Calculated properties

A C atom (bonded to 2 O and C) of intact adsorbed EtCOOH on clean TiN(100) surface (coverage 0.86 per nm²) was studied in r²SCAN on r²SCAN+rVV10 geometries (remark: at best metastable, as a reacted form is lower), where its Bader charge of C (ground state) equals 1.59 e, its Bader charge of C (with the core hole, counting its charge) equals 0.30 e and its adsorbate's gain of Bader electrons with the core hole (which overstates the charge transfer) equals 1.10.
Within r2SCAN, interstitial O₂ in amorphous In-Zn-O (In:Zn = 5:1) (at a site beside a void where it rests at charge 0 as a triplet O2 molecule, with O bonded to In at 2.65 Å, and O bonded to In at 2.54 Å, Fermi level at the conduction band minimum, against O2 gas) (remark: a learned potential made the glass; not checked against measurements, and a related check on crystals missed; without dispersion; one site in one model) is found to have a formation energy (charge 0) of 0.57 eV, a formation energy (charge -1) of 0.07 eV and a formation energy (charge -2) of 0.50 eV.